Calculated properties

When ordered Ga$_{0.75}$Al$_{0.25}$P in I$\bar{4}$2m, No. 121 is calculated with r²SCAN, the mean Bader basin volume (Ga) is 14.8 Å³, the mean Bader basin volume (Al) is 6.3 Å³ and the mean Bader basin volume (P) is 28.0 Å³.

We ran r²SCAN on Zr2PtGe2 in P4/mbm and found that its mean Bader basin volume (Zr) is 14.7 Å³, its mean Bader basin volume (Pt) is 23.6 Å³ and its mean Bader basin volume (Ge) is 17.9 Å³.

When BaH$_{3}$Rh in C222$_{1}$, No. 20 is calculated with r²SCAN, the mean Bader basin volume (Ba) is 26.2 Å³, the mean Bader basin volume (Rh) is 24.6 Å³ and the mean Bader basin volume (H) is 7.4 Å³.

We ran r²SCAN on MgCrZn4 in F-43m and found that its mean Bader basin volume (Mg) is 6.1 Å³, its mean Bader basin volume (Cr) is 16.5 Å³ and its mean Bader basin volume (Zn) is 17.1 Å³.

When BaGe$_{3}$Sr in Cmmm, No. 65 is calculated with r²SCAN, the mean Bader basin volume (Ba) is 28.5 Å³, the mean Bader basin volume (Sr) is 22.8 Å³ and the mean Bader basin volume (Ge) is 34.6 Å³.

When Br$_{2}$I$_{4}$TcTl$_{2}$ in C2/m, No. 12 is calculated with r2SCAN+rVV10, the mean Bader basin volume (Tl) is 32.0 Å³, the mean Bader basin volume (Tc) is 15.0 Å³, the mean Bader basin volume (I) is 40.9 Å³ and the mean Bader basin volume (Br) is 33.0 Å³.

When Mo$_{3}$Pt$_{2}$Rh$_{3}$ in Pmmm, No. 47 is calculated with r²SCAN, the mean Bader basin volume (Mo) is 13.0 Å³, the mean Bader basin volume (Rh) is 14.6 Å³ and the mean Bader basin volume (Pt) is 17.1 Å³.

When CsCuNpPo$_{3}$ in Cmcm, No. 63 is calculated with r2SCAN+rVV10, the mean Bader basin volume (Cs) is 38.7 Å³, the mean Bader basin volume (Np) is 23.4 Å³, the mean Bader basin volume (Cu) is 17.9 Å³ and the mean Bader basin volume (Po) is 46.9 Å³.

We ran r²SCAN on CdCu$_{2}$Se$_{3}$SiTe in Cm, No. 8 and found that its mean Bader basin volume (Cu) is 15.8 Å³, its mean Bader basin volume (Cd) is 22.0 Å³, its mean Bader basin volume (Si) is 11.4 Å³, its mean Bader basin volume (Te) is 35.4 Å³ and its mean Bader basin volume (Se) is 29.8 Å³.

We ran r²SCAN on scandium pyrogermanate (Sc$_{2}$Ge$_{2}$O$_{7}$) in Fd$\bar{3}$m, No. 227 and found that its mean Bader basin volume (Sc) is 8.6 Å³, its mean Bader basin volume (Ge) is 5.9 Å³ and its mean Bader basin volume (O) is 11.7 Å³.

When La6N4Te in Cmcm is calculated with r²SCAN, the mean Bader basin volume (La) is 23.1 Å³, the mean Bader basin volume (N) is 17.1 Å³ and the mean Bader basin volume (Te) is 38.6 Å³.

When NH$_{4}$La(C$_{2}$O$_{4}$)(SO$_{4}$)·H$_{2}$O in P2$_{1}$/c, No. 14 is calculated with r2SCAN+rVV10, the mean Bader basin volume (N) is 14.7 Å³, the mean Bader basin volume (H) is 2.4 Å³, the mean Bader basin volume (La) is 17.9 Å³, the mean Bader basin volume (C) is 4.5 Å³, the mean Bader basin volume (S) is 3.5 Å³ and the mean Bader basin volume (O) is 16.0 Å³.

When Sc3PdAl3Ge2 in P-62m is calculated with r²SCAN, the mean Bader basin volume (Sc) is 11.7 Å³, the mean Bader basin volume (Pd) is 31.7 Å³, the mean Bader basin volume (Al) is 10.4 Å³ and the mean Bader basin volume (Ge) is 29.6 Å³.

We ran r2SCAN+rVV10 on AsCl$_{6}$K$_{2}$Rb in R3, No. 146 and found that its mean Bader basin volume (Rb) is 27.4 Å³, its mean Bader basin volume (K) is 22.0 Å³, its mean Bader basin volume (As) is 14.1 Å³ and its mean Bader basin volume (Cl) is 35.5 Å³.

We ran r²SCAN on LuPa2O6 in Immm and found that its mean Bader basin volume (Lu) is 11.6 Å³, its mean Bader basin volume (Pa) is 15.5 Å³ and its mean Bader basin volume (O) is 12.3 Å³.

We ran r²SCAN on Rh$_{2}$Si$_{3}$Zr$_{3}$ in Cmcm, No. 63 and found that its mean Bader basin volume (Zr) is 14.7 Å³, its mean Bader basin volume (Rh) is 19.2 Å³ and its mean Bader basin volume (Si) is 16.7 Å³.